Simulation summary

Crystal, Space group, Functional, Remark, LiH–LiI mixing energy (Fm-3m endmembers as reference) [meV per atom]
HILi2, "P4/mmm, tetragonal", PET-OMAD-S (machine-learned potential), doubtful: the cell and its end members may not have kept one structure, 288.5
Li4H3I, Pm-3m, GGA-PBEsol, doubtful: the cell and its end members may not have kept one structure, 336.8